trigonal La2O2Se (0001)/InSe (0001) [P63/mmc] interface by r2SCAN+rVV10 with HSE06 band edges -> valence band offset ΔE_v (positive if lower in InSe) 1.01 eV, conduction band offset ΔE_c (positive if lower in InSe) 3.15 eV
tetragonal ZnF2 (100)/tetragonal AuI (001) interface, lattice match 2 by r2SCAN+rVV10 with HSE06 band edges -> valence band offset ΔE_v (positive if lower in AuI) -5.18 eV, conduction band offset ΔE_c (positive if lower in AuI) -1.12 eV
W (110) on a TaC (110) substrate by r2SCAN+rVV10 -> separation work 5.48 J m⁻², work of adhesion (limited to the metal's work of cohesion) 5.48 J m⁻², contact angle (CA) 66.4 °, film–substrate separation 1.96 Å
hexagonal BN (0001)/hexagonal ZnS (0001)A [4H polytype] interface by r2SCAN+rVV10 with HSE06 band edges -> valence band offset ΔE_v (positive if lower in ZnS) 0.0652 eV, conduction band offset ΔE_c (positive if lower in ZnS) 2.14 eV